According to HISS, N_O defect near the interface between amorphous SiO2 and the amorphous InGaZnO4 beneath it (1.3 Å from interface 1 on the amorphous InGaZnO4 side) (remark: one site in one model; shallow levels aren't counted; includes a wider rearrangement of the stack; a more oxidized form may be more stable) has a stable charge state at the VBM of amorphous InGaZnO4 of 5 e and an equilibrium charge state at EF = EC in a-InGaZnO4 of -1 e.
According to HISS, Zn_Hf defect near the interface between amorphous HfO2 and the amorphous InGaZnO4 beneath it (distance to interface 2 = 5.5 Å, in a-HfO2, O coordination number 7) (remark: one site in one model; shallow levels aren't counted) has a stable charge state at the VBM of amorphous InGaZnO4 of 0.00 e and an equilibrium charge state at EF = EC in a-InGaZnO4 of -2 e.
At the TASK level, substitutional C on an O site with added H near the amorphous Al2O3/amorphous InGaZnO4 interface (0.1 Å from interface 2 on the amorphous InGaZnO4 side) (remark: one site in one model; shallow levels aren't counted; the passivant doesn't stay bonded at the defect; the defect moves or rebonds away from this site; includes a wider rearrangement of the stack; its depth differs with its charge) shows a stable charge state at the VBM of amorphous InGaZnO4 of 7 e and an equilibrium charge state at EF = EC in a-InGaZnO4 of -1 e.